DFT results

Crystal & Symmetry & Theory & Volume per atom [A^3/atom] \\
\hline
Mg₃NbRh₄ & No. 47 & r2SCAN & 15 \\
Co₆GeLa₁₂ & No. 204 & r2SCAN & 27 \\
H₄Li₃Rh & No. 63 & r2SCAN & 9 \\
SbSc₄Te₃ & No. 139 & r²SCAN+rVV10 & 25 \\